Calculated properties

bare Mo(110), surface Mo atom (bonded to 10 Mo, and to 5 C of the adsorbate; 0.3 Å above the adsorbate-free surface's top heavy atom) beside the adsorbed product of the step C5H5* → C5H4* + H* (earlier: Cp is adsorbed alone), coverage 0.89 per nm² by r²SCAN ΔSCF on r²SCAN+rVV10 geometries (remark: its lab check passed, but had no case like this; the product may have lower forms) → Mo 3d5/2 BE (vs. E_F, one-point calibration to experiment) 228.11 eV, Mo 3d5/2 chemical shift referenced to the substrate's own Mo 3d5/2 line 0.21 eV, initial-state contribution to the substrate-referenced molybdenum 3d5/2 binding-energy shift 0.26 eV, final-state (screening) contribution to the Mo 3d5/2 binding energy shift from the substrate line -0.05 eV